Computed values

crystal & space group & case & functional & remark & result \\
\hline
orthorhombic intermetallic Nb$_3$Ru & Cmcm, orthorhombic & (001) surface, film 4.5 angstroms in thickness & r2SCAN & - & mean NN distance 2.590 Å; slab thickness between the outermost nuclei 2.239 Å; separation of the closest pair of atoms 2.540 Å \\
intermetallic Ni$_2$Ga$_2$Al & - & (11-20) film, thickness ≈ 8 Å, indices referred to the ordered cell, Sn substituted for the outermost Al & PBEsol & - & WF 4.7 eV \\
tetragonal lanthanum cobalt phosphide (LaCo$_2$P$_2$) & P4/nmm, tetragonal & (100) surface, film 8.0 angstroms in thickness & r2SCAN+rVV10 & doubtful & WF 3.8 eV \\
monoclinic rubidium hyperoxide & C2/c, monoclinic & - & TASK & - & computed band gap E$_g$ 0.0 eV \\
BaSrSeTe & R3m & (11-20) surface, 4.6 Å film & WC & - & ionization energy 4.5 eV \\
Pd4Au5 & - & (001) film, about 12 Å thick ({100} on the underlying cubic axes) & HSE06 & - & near-Fermi-level density of states (DOS, window half-width ≈ 0.2 eV) 0.339 states/eV per atom \\
K2LiAlH6 & Fm-3m & - & AM05 & - & Hill shear modulus 25.89 GPa; Young's modulus E in the Hill approximation 60.10 GPa; elastic modulus C$_{11}$ 51.60 GPa; elastic modulus C$_{12}$ 18.48 GPa; elastic modulus C$_{44}$ 34.94 GPa; VRH Poisson's ratio 0.161 \\
RuNiSi & - & (001) film, about 10 Å thick (on the ordered crystal's own axes), with Ir for the outermost Ni & optB88-vdW & - & near-Fermi-level density of states (DOS, window half-width ≈ 0.2 eV) 0.896 states/eV per atom \\